First-principles data

1. chlorine segregated at the Cu(111)∥Mo(110) coincidence interface, Γ = 1/1.11 atoms/nm², 10:8 interface supercell, twisted by 5.3°, Mo lattice strained 0.3% and -1.7%: r²SCAN (remark: this method missed its lab check; an idealized interface, with no sites tried inside the Mo; the conductor would break within itself first) Δ(2γ_int) per solute atom in the Rice-Wang model, solute on the Cu fracture surface (negative = embrittling) -3.36 eV, change in the Griffith work of interfacial separation due to the solute (solute on the Cu fracture surface) -0.49 J/m²
2. Al substituting for Si at the Σ3 (112)[1-10] symmetric tilt grain boundary in fluorite CoSi2, one solute atom per 1.04 nm²: GGA-PBEsol (remark: not checked against measurements; the fracture surfaces are metastable) Rice-Wang strengthening energy per solute atom (positive = strengthening, negative = embrittling), solute in its most stable site on either fracture surface -0.03 eV
3. Be at the Cu(111)/TiN(111) coincidence interface with N-terminated TiN, one solute per 0.66 nm² of interface, lattice-matched at 4:3 surface cells with a 30° twist, mismatch strain of -2.4% and -2.4% taken up by TiN: RPBE (remark: the same calculation in r2SCAN missed its lab check; an idealized interface, with no sites tried inside the TiN) Δ(2γ_int) per solute atom in the Rice-Wang model, solute on the Cu fracture surface (negative = embrittling) 1.06 eV
4. substitutional Ni on the Al site at the Al3Sc(111)/Ti(0001) coincidence interface, Γ = 1/0.87 atoms/nm², 1:4 interface supercell, twisted by 0°, Ti lattice strained -1.6% and -1.6%: r²SCAN (remark: this method missed its lab check; an idealized interface, with no sites tried inside the Ti; the conductor would break within itself first) solute-induced change in the work of separation per solute atom in the Rice-Wang model, solute on the Al3Sc side after fracture (negative = embrittling) 0.23 eV, areal change in work of separation caused by the solute (negative if embrittling), solute on the Al3Sc fracture surface 0.04 J/m²
5. Ge-doped Σ13 (31-40)[0001] symmetric tilt grain boundary in hcp Ru, Γ = 1/0.83 atoms/nm²: GGA-PBEsol (remark: only its sign in r2SCAN was checked against measurements) Rice-Wang strengthening energy per solute atom (positive = strengthening, negative = embrittling), solute left at its as-cleaved site -0.98 eV
6. Bi at the Cu(111)‖3C-SiC(111) coincidence interface, SiC being Si-terminated, one solute per 0.72 nm² of interface, lattice-matched at 13:9 surface cells with a 13.9° twist, mismatch strain of -1.4% and -1.4% taken up by SiC: GGA-PBEsol (remark: the same calculation in r2SCAN missed its lab check; an idealized interface, with no sites tried inside the SiC; the conductor would break within itself first; includes a transfer of charge that parted faces wouldn't have) solute-induced change in the work of separation per solute atom in the Rice-Wang model, solute on the SiC side after fracture (negative = embrittling) -3.66 eV
7. Mo-site Cu substitution at the coincidence interface joining tetragonal MoSi2(110) to O-terminated α-quartz-type SiO2(0001), one solute per 1.59 nm² of interface, lattice-matched at 9:7 surface cells with a 19° twist, mismatch strain of 4.4% and 4% taken up by SiO2: r²SCAN (remark: this method missed its lab check; an idealized interface, with no sites tried inside the SiO2; the partner has distorted; the conductor would break within itself first; the fracture surfaces are metastable; the bare oxygen-rich face may have a lower form) solute-induced change in the work of separation per solute atom in the Rice-Wang model, solute on the MoSi2 side after fracture (negative = embrittling) -0.87 eV, areal change in work of separation caused by the solute (negative if embrittling), solute on the MoSi2 fracture surface -0.09 J/m²
8. Mn-for-Mo substitution at the CSL interface of tetragonal MoSi2(110) and TiN(111) (Ti-terminated), one solute per 0.71 nm² of interface, lattice-matched at 4:9 surface cells with a 0.1° twist, mismatch strain of 0.9% and 0.6% taken up by TiN: r²SCAN (remark: this method missed its lab check; an idealized interface, with no sites tried inside the TiN; the conductor would break within itself first) solute-induced change in the work of separation per solute atom in the Rice-Wang model, solute on the TiN side after fracture (negative = embrittling) 1.51 eV, areal change in work of separation caused by the solute (negative if embrittling), solute on the TiN fracture surface 0.34 J/m²